DFT results

aq. reaction producing H2S + CdCl(OH)(H2O)2 from HCl + Cd(OH)(SH)(H2O)2, 1 molar in pure water, molecules treated as undissociated, explicit solvent omitted
functional: LC-ωPBE-D3(BJ)/SMD//B3LYP-D4
remark: checked against only a few measurements
free energy of reaction ΔG_r (T = 25 °C): -46.0 kJ/mol

a vacancy of O at the 180° domain wall on (100) in polar orthorhombic (Pca21) HfO2, with the tetragonal pattern kept and the polar layers in register, charge +1, defect at (0.25, 0.75, 0.25) of the non-polar parent's cell, 3-fold O site, one defect per 51 Å² of wall
functional: HSE06 on r2SCAN+rVV10 geometries
remark: not checked against measurements; uncorrected for its images' field, which can attract the wall
magnitude of ΔE between the domains on either side of the wall: 0.005 eV

reactant complex (RC) of the protolysis Ta(OH)2F3(g) + H2O(g) → Ta(OH)3F2(g) + HF(g), calculated as a singlet
functional: ωB97X-D3(BJ)
H–F distance (bond formed in the reaction): 2.44 angstrom
Mayer bond order of the H–F bond formed in the reaction: 0.00

carbon-doped t-ZrO2 (P42/nmc), anion-site dopant fraction 3.12%, compensating oxygen-vacancy fraction 3.12% of O sites, unstrained Zr32C2O60 supercell
functional: DFT (LDA)
remark: the same calculation in r2SCAN+rVV10 missed its lab check
ε_r^S (static, mean): 37.1
lowest principal static κ at fixed strain: 23.0
middle eigenvalue of the static dielectric tensor at fixed strain: 42.2
largest eigenvalue of the static dielectric tensor at fixed strain: 46.1

an adatom of K on free-standing monolayer 1T-HfSe2
functional: rev-vdW-DF2
remark: a shallow level, mostly set by the cell's size; depends on the cell's size; such values missed their lab check
(+/0) donor level above the valence band: 0.38 eV
(+/0) donor level below the conduction band: 0.18 eV
ε(+1/0) vs. vacuum: -5.31 eV

(La, P)-codoped t-HfO2 (P42/nmc) with dopants on 3.12% and 3.12% of cation sites, respectively, zero stress, one Hf30LaPO64 special quasirandom structure (SQS)
functional: DFT (LDA)
remark: not checked against measurements; the tetragonal cell is distorted, and is tetragonal only on average
shortest edge length of the pseudo-cubic unit cell: 5.024 angstrom
middle pseudocubic lattice parameter: 5.034 angstrom
largest of the three pseudocubic cell lengths: 5.122 angstrom

interstitial oxygen near the interface between amorphous HfO2 and the underlying amorphous InGa3Zn2O8, 0.4 Å into the amorphous InGa3Zn2O8 from interface 2, bonded to 1 Ga + 1 Hf + 1 O at charge 0, bonded to 1 Ga + 2 Hf + 1 Zn at charge -2
functional: DFT-HSE06
remark: one site in one model
total spin magnetic moment (q = -1): 1 μB
shortest bond distance from the O atom, to a neighbouring Ga, charge state -1: 1.855 angstrom
IAO charge on the oxygen atom (q = -1): -0.57 e
largest local magnetic moment by Hirshfeld analysis, on O, charge state -1: 0.50 μB

zinc-blende GaAs (space group F-43m), Mg on Ga's site next to Si on Ga's site, charge 0
functional: DFT-r2SCAN
remark: such values missed their lab check; one k-point can split like atoms by about 0.3 eV
initial-state As 3d BE shift vs. pristine bulk (one atom, 1.4 Å from defect center): -0.11 eV
initial-state As 3d core-level binding-energy shift relative to the perfect crystal, averaged over 2 atoms 3.1 Å from the defect center: 0.37 eV
initial-state As 3d core-level binding-energy shift relative to the perfect crystal, averaged over 2 atoms 3.3 Å from the defect center: -0.55 eV
initial-state As 3d BE shift vs. pristine bulk (one atom, 4.2 Å from defect center): 0.37 eV
initial-state As 3d BE shift vs. pristine bulk (one atom, 4.3 Å from defect center): -0.57 eV

Li/Ti co-substituted wurtzite GaN with cation-site fractions of 4.17% Li and 8.33% Ti, zero stress, one Ga42Ti4Li2N48 special quasirandom structure (SQS)
functional: HSE06 on r2SCAN+rVV10 geometries
remark: this method missed its lab check
calculated energy band gap (counting any defect levels): 3.0 eV

α-cristobalite SiO2(101) with single silanols (one OH per surface Si) at 4.9 per nm², reaction O-SiHMe(OEt)* + O3 → O-SiH(OEt)(OOOMe)* (oxidant's insertion; following O-H* + SiHMe(OEt)2 → O-SiHMe(OEt)* + EtOH; the grafted Si is bonded to one O of the surface), cell cross-section 1.63 nm² parallel to the surface
functional: ωB97M-V//r2SCAN+rVV10
remark: not checked against measurements
precursor-state adsorption energy before reaction (negative = bound): -0.25 eV
reaction energy relative to the separated reactants: -3.13 eV
reaction energy for the lowest-energy site found, from separated reactants to product: -3.21 eV

non-crystalline In–Ga–Zn oxide with [In]:[Ga]:[Zn] = 1:1:4, Ga atom (with a share of the trapped electrons; neighbours O at 1.86, 1.88 and 2.05 Å; nearest metal Zn at 2.41 Å; 2.38 Å from the defect) at an O vacancy holding one H (charge -1; as H on metal; the missing O was bonded to 2 Ga and 2 Zn; nearest metals Zn at 1.3 Å, Ga at 1.9 Å, Ga at 2.4 Å, Zn at 2.5 Å and Zn at 2.9 Å)
functional: DFT-r2SCAN
remark: not checked against measurements; a learned potential made the glass; metals trap two of the electrons, and in HSE06 such forms are almost never as stable as charge +1; without the cell's charged background, about 0.2 eV higher per unit of positive charge; with the core hole its sign may differ
initial-state Ga 1s core-level shift (CLS) from the mean Ga binding energy in the defect-free film: 0.03 eV
initial-state chemical shift of the Ga 1s XPS binding energy from the same atom's defect-free value: -0.16 eV

amorphous indium gallium oxide with an atomic In:Ga ratio of 2:1, In atom (bonded to 5 O; 2.63 Å from the defect) at interstitial H (charge +1; as a hydroxyl; nearest metals Ga at 2.4 Å, In at 2.6 Å, Ga at 2.9 Å, In at 2.9 Å and In at 3.1 Å)
functional: HSE06 on r2SCAN geometries
remark: such values missed their lab check, which had only other elements; a learned potential made the glass
nuclear quadrupole interaction constant C_Q(¹¹⁵In): -210 MHz